With r2SCAN+D3(BJ), we obtain for a sheet of WSTe [Pmma] (1 layer) a cleavage energy of 0.5 J/m².
With PBEsol+DMFT, we obtain for CrZrHf₂N₄ [Pmmm, No. 47] a theoretical band gap of 0.0 eV.